Simulation summary

compound	symmetry	system	method	remark	result
ordered Al0.5In0.5P0.25As0.25Sb0.5	Fmm2, #42	uniaxially strained by -1% along [100]	HSE	-	volume 28 Å³ per atom
ordered Sn0.5Ge2.5C	R3m, #160	-	GFN1-xTB (tight binding)	-	density of states within about 0.2 eV of the Fermi level 0.120 states/eV per atom; shear modulus (Hill average) 28.88 GPa; Young's modulus (Hill average) 75.26 GPa; elastic constant C11 101.2 GPa; elastic constant C12 46.66 GPa; elastic constant C13 34.97 GPa
CuSiAsTe	R3m, #160	-	SevenNet-0 (machine-learned potential)	without LO-TO splitting	top optical phonon 312 cm⁻¹
NaCu2PSe2S2	Fmm2, #42	-	GGA-PBEsol	doubtful	hole mass (harmonic mean over directions) 0.631 m_e
GeSi5C5Sn	P3m1, #156	at 10 gigapascals	HSE	-	volume 12 Å³ per atom
NiAl2	Fm-3m, #225	-	HSE12+SOC	-	volume 15 Å³ per atom
YCuC2	Amm2, #38	-	HISS	-	calculated band gap 0.0 eV
Zr2MoB6	P6/mmm, #191	-	MS1	-	energy of formation -0.7 eV per atom
Zr3SSe3Te2	P3m1	-	r2SCAN+D3(BJ)	-	density of states within about 0.2 eV of the Fermi level 0.180 states/eV per atom
Cu2AlBSe4	I-4	-	GGA-PBEsol	-	bulk modulus 86 GPa
SrPd2Sn	C2/m, #12	-	PET-MAD-S 1.6 (machine-learned potential)	-	highest zone-centre vibration of the computed cell 196.8 cm⁻¹
CaScCu2Pb2	P-3m1, #164	-	SevenNet-0 (machine-learned potential)	-	volume 23 Å³ per atom